Calculated properties

- Fe₄PdPt₁₅ in P4/mmm: r2SCAN sizes of spin moments (with spin-orbit coupling, Fe) 3.57 μB
- Ba₂MgReO₆ (barium magnesium rhenium oxide) in Fm3̄m: r2SCAN sizes of spin moments (with spin-orbit coupling, Re) 0.45 μB, net spin moment (with spin-orbit coupling) 0.97 μB per formula unit
- Sr3CaSb2 in Ibam: r2SCAN+rVV10 sizes of spin moments (with spin-orbit coupling, Ca) 0.26 μB, net spin moment (with spin-orbit coupling) 1.99 μB per formula unit
- FrYMnSe₃ in Cmcm: r2SCAN+rVV10 sizes of spin moments (with spin-orbit coupling, Mn) 4.13 μB
- Na₂YPuO₆ in R3: r2SCAN sizes of spin moments (with spin-orbit coupling, Pu) 1.08 μB
- Rb2KPuO5 in Immm: r2SCAN sizes of spin moments (with spin-orbit coupling, Pu) 1.02 μB
- Na₂AcPuO₆ in P2₁/c: r2SCAN+U sizes of spin moments (with spin-orbit coupling, Pu) 1.15 μB
- TaVMn in Imma: r2SCAN sizes of spin moments (with spin-orbit coupling, Mn) 1.90 μB
- Tl2PbMnO6 in R3: r2SCAN sizes of spin moments (with spin-orbit coupling, Mn) 2.54 μB
- RbBiMnTe₃ in P2₁/m: r2SCAN+rVV10 sizes of spin moments (with spin-orbit coupling, Mn) 4.28 μB
- FePtPaO₆ in P3̄1c: r2SCAN+U sizes of spin moments (with spin-orbit coupling, Fe) 4.02 μB
- Na₂Ca₃PuO₆ in C2/m: r2SCAN sizes of spin moments (with spin-orbit coupling, Pu) 3.39 μB
- NaPuW₂O₈ in I4̄: r2SCAN+U sizes of spin moments (with spin-orbit coupling, Pu) 4.31 μB, net spin moment (with spin-orbit coupling) 4.84 μB per formula unit
- CoPt₇ in Fm3̄m: r2SCAN sizes of spin moments (with spin-orbit coupling, Co) 2.35 μB, sizes of spin moments (with spin-orbit coupling, Pt) 0.18 μB, net spin moment (with spin-orbit coupling) 3.51 μB per formula unit
- Ti₃Au₂In₃ in P6̄2m: r2SCAN sizes of spin moments (with spin-orbit coupling, Ti) 0.77 μB, net spin moment (with spin-orbit coupling) 0.89 μB per formula unit
- CsCdAmTe₃ in Cmcm: r2SCAN+rVV10 sizes of spin moments (with spin-orbit coupling, Am) 6.02 μB, net spin moment (with spin-orbit coupling) 5.89 μB per formula unit
- Ni₅Pd₄Pt in P4/mmm: r2SCAN sizes of spin moments (with spin-orbit coupling, Ni) 0.95 μB, sizes of spin moments (with spin-orbit coupling, Pd) 0.34 μB, sizes of spin moments (with spin-orbit coupling, Pt) 0.37 μB, net spin moment (with spin-orbit coupling) 6.01 μB per formula unit
- Sr₂ScUS₆ in P2₁/c: r2SCAN sizes of spin moments (with spin-orbit coupling, U) 1.07 μB
- La₅CrPb₃ in P6̄2m: r2SCAN sizes of spin moments (with spin-orbit coupling, Cr) 3.76 μB
- Y₃ScSb₂ in Ibam: r2SCAN+rVV10 sizes of spin moments (with spin-orbit coupling, Sc) 0.24 μB, net spin moment (with spin-orbit coupling) 0.55 μB per formula unit
- Ni₄Rh₄Pt in I4/mmm: r2SCAN sizes of spin moments (with spin-orbit coupling, Ni) 0.94 μB, sizes of spin moments (with spin-orbit coupling, Rh) 0.86 μB, sizes of spin moments (with spin-orbit coupling, Pt) 0.42 μB, net spin moment (with spin-orbit coupling) 7.23 μB per formula unit
- NpOsPN in P4/nmm: r2SCAN sizes of spin moments (with spin-orbit coupling, Np) 2.44 μB, sizes of spin moments (with spin-orbit coupling, N) 0.20 μB, net spin moment (with spin-orbit coupling) 2.69 μB per formula unit
- Cs₃Bi₂NpS₆ in C2/m: r2SCAN+rVV10 sizes of spin moments (with spin-orbit coupling, Np) 3.50 μB
- BiCu₃O₂(SeO₃)₂Cl francisite: r2SCAN+U+rVV10 sizes of spin moments (with spin-orbit coupling, Cu) 0.70 μB, net spin moment (with spin-orbit coupling) 2.99 μB per formula unit
- NiMo₂Re₂S₈ in Imm2: r2SCAN sizes of spin moments (with spin-orbit coupling, Ni) 1.25 μB
- RbHgCrF₆ in P312: r2SCAN+U sizes of spin moments (with spin-orbit coupling, Cr) 2.41 μB
- La₂MnIr₄P₃ in P4̄m2: r2SCAN sizes of spin moments (with spin-orbit coupling, Mn) 3.32 μB
- Li2PbPaBr8 in P-1: r2SCAN+rVV10 sizes of spin moments (with spin-orbit coupling, Pa) 0.89 μB, net spin moment (with spin-orbit coupling) 0.94 μB per formula unit
- RbNpS₃ in Pm3̄m: r2SCAN+rVV10 sizes of spin moments (with spin-orbit coupling, Np) 2.12 μB, sizes of spin moments (with spin-orbit coupling, S) 0.14 μB, net spin moment (with spin-orbit coupling) 1.86 μB per formula unit
- LaPuH₂I₄ in P6̄m2: r2SCAN+rVV10 sizes of spin moments (with spin-orbit coupling, Pu) 4.28 μB, net spin moment (with spin-orbit coupling) 4.85 μB per formula unit
- CoRh₂Pt₅ in Fmmm: r2SCAN sizes of spin moments (with spin-orbit coupling, Co) 2.28 μB, sizes of spin moments (with spin-orbit coupling, Rh) 0.89 μB, sizes of spin moments (with spin-orbit coupling, Pt) 0.37 μB, net spin moment (with spin-orbit coupling) 5.66 μB per formula unit
- UAu₂Al₂ in P4/nmm: r2SCAN sizes of spin moments (with spin-orbit coupling, U) 2.48 μB